Simulation summary

* clean W(110), reaction [C2H3O2]* + Mo(cht)(CO)3 → [C2H3O2]Mo(cht)(CO)2* + CO (Mo(cht)(CO)3 = tricarbonyl(cycloheptatriene)molybdenum) at a full inhibitor layer of acetic acid (bound by AcOH → C2H3O2* + ½ H2; 7.4 per nm²), surface cell area 1.48 nm²: rev-vdW-DF2//r2SCAN+rVV10 (remark: not checked against measurements; an unconfirmed saddle) transition-state energy (relative to the separated reactants) 1.38 eV, activation barrier (from the adsorbed state) 1.95 eV
* B2 RuGa (Pm-3m): r²SCAN lattice constant a 2.9985 Å [observed: a = 3.01 Å (CsCl type)]
* H3PO4-promoted Si–N hydrolysis of the silicon nitride model cluster Si(NH2)3-NHSiH3 in water, +3 explicit H2O, 1 M etchant, associative route, 2nd alternative to the lowest route found: LC-ωPBE-D3(BJ)/SMD//B3LYP-D4 (remark: this method missed its lab check; ωB97M-V's Si-N barriers are far below those from measured etch rates) Gibbs energy barrier at 25 °C (largest rise from the reactants or any minimum reached first) 84.8 kJ/mol
* the gas-phase dissociative ionization e⁻ + WOCl → WCl + O⁺ + 2 e⁻: r2SCAN-D4//ωB97X-D3(BJ) (remark: not checked against measurements) thermochemical threshold energy at 0 K 21.35 eV
* LuPtP (P-6m2): RPBE + Boltzmann transport with electron-phonon scattering (remark: the same calculation in r2SCAN missed its lab check on Hall coefficients for a constant mean free path; the lattice has imaginary phonons at 295 K in one or more functionals) ordinary weak-field Hall coefficient at 295 K (negative if electron-like) (field along a) -0.704 ×10⁻¹⁰ m³/C, ordinary weak-field Hall coefficient at 295 K (negative if electron-like) (field along c) 12.8 ×10⁻¹⁰ m³/C, ordinary weak-field Hall coefficient at 295 K (negative if electron-like) (averaged over directions) 3.81 ×10⁻¹⁰ m³/C, phonon-limited Hall mobility at 295 K (from the means over directions) 11 cm²/(V s)
* clean Cu(111), surface Cu atom (bonded to 9 Cu, and to Mo of the adsorbate; 0.1 Å above the adsorbate-free surface's top heavy atom) beside the adsorbed product of the step MoO2Cl* → MoO2* + Cl* (earlier: MoO2Cl2 dissociates at its bond to Cl), surface concentration Γ = 1.14 nm⁻²: r2SCAN+rVV10 (remark: the product may have lower forms) shortest bond length Cu-Cu 2.45 Å, longest bond length Cu-Cu 2.55 Å, bond length Cu-Mo (to the adsorbate) 3.02 Å
* titanium substituted for one ruthenium atom 0.2 Å beneath the CsCl-type RuSi(110) surface terminated by both ruthenium and silicon: r2SCAN+rVV10 on rescaled rev-vdW-DF2 geometries (remark: the same calculation in rev-vdW-DF2 missed its lab check on pure metals) substitution energy (Ti taken from solid Ti, Ru returned to solid Ru) -0.07 eV, segregation energy (from the like site 4.2 Å deep, negative if this site is favored) -1.31 eV
* wurtzite GaN with Ca on 12.5% of the cation sites and Zr on 12.5% of the cation sites, stress-free, one quasi-random Ga36Ca6Zr6N48 cell, uniform polarization reversal through the layered hexagonal structure: DFT-LDA (remark: the same calculation in r2SCAN+rVV10 missed its lab check; real films switch at far lower fields) intrinsic coercive field from the path's steepest slope (forward) 22.8 MV/cm, intrinsic coercive field from the path's steepest slope (backward) 23.2 MV/cm
* a-InGaZnO4 (low density, 5.24 g/cc), Zn atom (with a share of the trapped electrons; neighbours O at 1.95, 2.01 and 2.05 Å; nearest metal In at 2.64 Å; 5.38 Å from the defect) at interstitial H (charge -1; as a hydroxyl; nearest metals Ga at 2.5 Å, In at 2.8 Å, Zn at 3.1 Å, Ga at 3.2 Å and Zn at 5.4 Å): HSE06 on r2SCAN geometries (remark: such values missed their lab check; a learned potential made the glass; it may ionize in a larger cell; metals trap two of the electrons, and in HSE06 such forms are almost never as stable as charge +1; includes a lasting rearrangement of the glass) quadrupole coupling C_Q of ⁶⁷Zn 20.8 MHz, field-gradient asymmetry η 0.57
* the reaction cyclo[C(CCH)CHCH(O)CHCHCH]* + O* → cyclo[C(CC)CHCH(O)CHCHCH]* + OH* on Mo(111): harmonic transition-state theory on r2SCAN+rVV10//rev-vdW-DF2 (remark: the same calculation in rev-vdW-DF2 missed its lab check on barriers) log10 of the forward rate constant in s⁻¹ (200 °C, per site at unit coverages) 3.0, log10 of the forward rate constant in s⁻¹ (300 °C, per site at unit coverages) 4.8, log10 of the forward rate constant in s⁻¹ (400 °C, per site at unit coverages) 6.0, log10 of the backward rate constant in s⁻¹ (300 °C, per site at unit coverages) 4.4
* gas-phase dissociative ionization e⁻ + SnH2(tBu) → SnH(tBu)⁺ + H + 2 e⁻: CCSD(T)//ωB97X-D3(BJ) (remark: not checked against measurements) thermochemical threshold energy at 0 K 9.56 eV
* transformation of H2O plus SiF3(OH) into HF plus SiF2(OH)2 under aqueous conditions, 1 M in pure H2O, no dissociation, no explicit solvent waters: DLPNO-CCSD(T)/CBS//B3LYP-D4 plus ωB97M-V/SMD solvation (remark: checked against only a few measurements; the continuum hydrates HF too weakly) Gibbs energy of reaction at 25 °C 22.4 kJ/mol